hexagonal W$_{12}$ZnC$_{11}$ (P$\bar{6}$m2) (compare: mixture) was studied in BEEF-vdW against the same mixture, where its E(compound) − E(competing-phase mixture) in BEEF-vdW equals 27 meV per atom. trigonal K$_{2}$BaTe$_{2}$ (P$\bar{3}$m1) (compare: mixture) was studied in BEEF-vdW against the same mixture, where its E(compound) − E(competing-phase mixture) in BEEF-vdW equals 51 meV per atom.